According to r2SCAN+rVV10, the etch step (*Ge)2(*GeH)Ge(CH3) + HCl(g) → (*Ge)2GeCl(CH3) + *GeH2 (HCl breaking the Ge-Ge dimer bond) on hydrogen-passivated Ge(100)-2×1 surface with one hydrogen atom on each dimer atom (A_cell = 1.28 nm²) (remark: this method missed its lab check on barriers) has an activation barrier relative to the adsorbed reactants of 1.23 eV, a transition-state energy minus the sum of the isolated reactant energies of 1.06 eV, an energy barrier for the reverse reaction of 1.50 eV and an Ea,overall (largest value of later-state energy minus earlier-state energy) of 1.23 eV.

According to rev-vdW-DF2//r2SCAN+rVV10, the reaction O-Mn(EtCp)* + HCOOH → O-Mn(O2CH)* + EtCpH (co-reactant's ligand exchange; following O-H* + Mn(EtCp)2 → O-Mn(EtCp)* + EtCpH; the grafted Mn is bonded to one O and one OH of the surface) on α-cristobalite SiO2(101) with 4.9 single silanols per nm² (1.63 nm² cell) (remark: r2SCAN+rVV10 missed its lab check on barriers) has a reaction barrier, largest energy increase from a minimum to a saddle of 0.37 eV, a ΔE‡ measured from the infinitely separated reactants of -0.49 eV, a backward barrier, largest climb from a minimum to a saddle of 0.75 eV and an overall energy barrier including desorption (largest rise from any state to a later one) of 0.90 eV.